DFT-r2SCAN predicts that tetragonal SrAu2ZnSn in I-4m2 has a density of electronic states g(E) within roughly 0.4 eV on either side of the Fermi level of 0.426 states/eV per atom.